Simulation summary

1. WMoN2 (#44), uniaxial [100] strain of -0.5%: r²SCAN (remark: doubtful: the average over energy may be far from the value at the Fermi level itself, and can even change the other way) electronic DOS in a window of about ±0.2 eV centered on the Fermi energy 0.416 states/eV per atom
2. GdPt2Si2 (#139): r²SCAN+D3(BJ)-ATM electronic DOS in a window of about ±0.2 eV centered on the Fermi energy 0.553 states/eV per atom, spin polarisation of the electronic states near the Fermi level -14.12 %, maximum local spin moment 7.071 μ_B
3. Ga2MnSi (Fm-3m): GGA-PBE (remark: not the ground state) electronic DOS in a window of about ±0.2 eV centered on the Fermi energy 0.764 states/eV per atom, mean Fermi speed 4.746 10⁵ m/s, spin polarisation of the electronic states near the Fermi level -50.74 %, maximum local spin moment 3.399 μ_B
4. Cu3CSe (#47), uniaxial [100] strain of +1.5%: PBE+D3(BJ) electronic DOS in a window of about ±0.2 eV centered on the Fermi energy 0.782 states/eV per atom
5. Ti2CrN3 (#164), keeping the Ti2MoN3 lattice: GGA-PBEsol electronic DOS in a window of about ±0.2 eV centered on the Fermi energy 0.523 states/eV per atom, spin polarisation of the electronic states near the Fermi level 18.75 %, maximum local spin moment 2.067 μ_B
6. GaVS2Se2 (#115), ε_biax = -3% in the (001) plane: LDA electronic DOS in a window of about ±0.2 eV centered on the Fermi energy 0.467 states/eV per atom, spin polarisation of the electronic states near the Fermi level 61.41 %, maximum local spin moment 1.228 μ_B
7. Zr2Ti3N5 (#12), uniaxial ε_[001] = +3%, ε_⊥ = 0: r²SCAN electronic DOS in a window of about ±0.2 eV centered on the Fermi energy 0.413 states/eV per atom, strain energy E_s 12.59 meV atom⁻¹, σ_uniaxial (tensile > 0) 12.96 GPa
8. ZrTlAlAs2 (#115), keeping the TiTlAlAs2 lattice: GGA-PBE electronic DOS in a window of about ±0.2 eV centered on the Fermi energy 0.662 states/eV per atom